Simulation summary

Calculations on the etch step (*O)3Si(OH) + HCl(g) + H2O(g) → (*O)3SiCl + H2O(g) + H2O(g) (HCl replacing OH, with H2O as the proton's relay) on hydroxylated low-cristobalite SiO₂(101) with 4.9 non-geminal silanols per nm² (1.63 nm² cell) with r2SCAN+rVV10 (remark: the saddle covers only a later part of the step) yield a transition-state Bader charge of the reacting Si atom of 3.29 e and a transition-state Bader charge of the reacting Cl atom of -0.77 e. With r2SCAN+rVV10, we obtain for the etch step (*N)2(*NH)Si(NH2) + HI(g) → (*N)2(*NH)SiI + NH3(g) (HI replacing NH2) on β-Si₃N₄(0001) surface with 6.0 NH₂ and 6.0 NH groups per nm² (1.50 nm² cell) (remark: the saddle covers only a later part of the step; the saddle may be that of another motion) a transition-state Bader charge of the reacting Si atom of 3.00 e, a transition-state Bader charge of the reacting N atom of -1.13 e, a transition-state Bader charge of the reacting I atom of -0.72 e and a transition-state Bader charge of the reacting H atom of 0.40 e.